Calculated properties

crystal & symmetry & system & theory & median phonon mean free path for heat conduction [nm] & median group velocity of heat-carrying phonons [km/s] & median phonon lifetime (heat-carrying modes) [ps] \\
\hline
YBiO4 & P2/c & at 300 kelvin & r2SCAN meta-GGA & 12 & 2.6 & 4.9 \\